formula  symmetry  system  theory  remark  result
CaMg2La  Fm-3m  -  vdW-DF-cx  -  density of states within about 0.2 eV of the Fermi level 0.942 states/eV per atom; mean Fermi velocity 3.481 10⁵ m/s
La4SnSe3  #139  -0.8% uniaxial strain along [100]  SG4  -  density of states within about 0.2 eV of the Fermi level 0.434 states/eV per atom; energy relative to the unstrained cell 1.025 meV/atom; uniaxial stress, positive in tension -1.396 GPa
Heusler MnPd2Ge  -  -  optB86b-vdW  -  density of states within about 0.2 eV of the Fermi level 0.527 states/eV per atom; mean Fermi velocity 5.399 10⁵ m/s; spin polarisation near the Fermi level -9.34 %; largest spin moment on one atom 3.775 μB
Pb5Ge2Si3  #160  -  r²SCAN  -  density of states within about 0.2 eV of the Fermi level 0.429 states/eV per atom
NiGe  P213  on the lattice of RhGe  LDA  doubtful: the average over energy may be far from the value at the Fermi level itself, and can even change the other way  density of states within about 0.2 eV of the Fermi level 0.476 states/eV per atom
CdY2Ag  #123  -  WC  -  density of states within about 0.2 eV of the Fermi level 1.008 states/eV per atom; mean Fermi velocity 2.751 10⁵ m/s
Sc2TiN3  P-3m1  on the lattice of Sc2HfN3  HISS  -  density of states within about 0.2 eV of the Fermi level 0.188 states/eV per atom
Sc3BC3  #123  -  HSE  -  density of states within about 0.2 eV of the Fermi level 0.159 states/eV per atom
Sn6SiC  #156  +1.5% biaxial strain in the (0001) plane, other dimensions held  GGA-PBEsol  -  density of states within about 0.2 eV of the Fermi level 0.309 states/eV per atom; energy relative to the unstrained cell 4.268 meV/atom; mean in-plane stress, positive in tension 1.594 GPa
TaMo5  #10  -  HSE  -  density of states within about 0.2 eV of the Fermi level 0.400 states/eV per atom
Ti4NiCu3  #99  -  GGA-PBEsol  -  density of states within about 0.2 eV of the Fermi level 0.608 states/eV per atom; shear modulus (Hill average) 70.31 GPa; Young's modulus (Hill average) 182.8 GPa; elastic constant C11 257.1 GPa; elastic constant C12 73.39 GPa; elastic constant C13 123.7 GPa
Nb2PdSi2  #71  -0.75% uniaxial strain along [100]  HSE12s  -  density of states within about 0.2 eV of the Fermi level 0.234 states/eV per atom; energy relative to the unstrained cell 0.719 meV/atom; uniaxial stress, positive in tension -1.932 GPa
CSi4  #74  -  r²SCAN  -  density of states within about 0.2 eV of the Fermi level 0.105 states/eV per atom
Mo2ReSSe5  #8  -  r2SCAN+D3(BJ)  -  density of states within about 0.2 eV of the Fermi level 0.512 states/eV per atom
YTi2Ge2  I4/mmm  -  r²SCAN  -  density of states within about 0.2 eV of the Fermi level 0.853 states/eV per atom; Drude plasma energy (mean over directions) 3.724 eV; Drude plasma energy (in the basal plane) 3.426 eV; resistivity times mean free path, ρλ (mean over directions) 13.62 10⁻¹⁶ Ω m²; resistivity times mean free path, ρλ (in the basal plane) 14.10 10⁻¹⁶ Ω m²; resistivity times mean free path, ρλ (along c) 12.76 10⁻¹⁶ Ω m²
VMn2  #139  -  MS-B86bl  -  density of states within about 0.2 eV of the Fermi level 1.086 states/eV per atom; mean Fermi velocity 3.266 10⁵ m/s
Sn2TaSe4Te2  #12  -  r2SCAN+D3(BJ)  -  density of states within about 0.2 eV of the Fermi level 0.313 states/eV per atom; shear modulus (Hill average) 17.27 GPa; Young's modulus (Hill average) 43.13 GPa; Poisson's ratio (Hill average) 0.248
TiV2Ru  #216  at 9 GPa  AM05  -  density of states within about 0.2 eV of the Fermi level 1.066 states/eV per atom; mean Fermi velocity 4.034 10⁵ m/s
BaFe2PAs  #107  -0.75% uniaxial strain along [100]  HSE  -  density of states within about 0.2 eV of the Fermi level 0.309 states/eV per atom
Ba2TiTaO6  P4/mmm  -  r²SCAN  -  density of states within about 0.2 eV of the Fermi level 0.237 states/eV per atom
CaNiZnSi2  #119  -  HSE  -  density of states within about 0.2 eV of the Fermi level 0.276 states/eV per atom; shear modulus (Hill average) 59.52 GPa; Young's modulus (Hill average) 148.2 GPa; elastic constant C11 174.7 GPa; elastic constant C12 39.73 GPa; elastic constant C13 63.39 GPa
Ru3Cu2Ag  P3m1  -  r²SCAN  -  density of states within about 0.2 eV of the Fermi level 0.858 states/eV per atom; spin polarisation near the Fermi level -5.18 %; largest spin moment on one atom 1.090 μB; Drude plasma energy (mean over directions) 6.192 eV; Drude plasma energy (in the basal plane) 6.871 eV; Drude plasma energy (along c) 4.538 eV
In5NAs3Sb  #160  at 0.5 GPa  r²SCAN  -  density of states within about 0.2 eV of the Fermi level 0.083 states/eV per atom
Au2Al  Fm-3m  -  BLYP  -  density of states within about 0.2 eV of the Fermi level 0.370 states/eV per atom; mean Fermi velocity 11.98 10⁵ m/s